Computed values

formula & space group & functional & permittivity at 633 nm (ε1) & permittivity at 633 nm (ε2) \\
\hline
Ag$_{3}$Po$_{2}$Cl$_{2}$ & C2/m & r²SCAN+rVV10 & 8.2 & 7.5 \\
YHf$_{2}$NiCu$_{2}$Al$_{3}$ & Amm2 & r²SCAN & 0.71 & 20 \\
SrAcPd₂ & Amm2, orthorhombic & r²SCAN & -0.31 & 12 \\
AgGe2SiP4 & Fmm2 & r²SCAN & 11 & 8.1 \\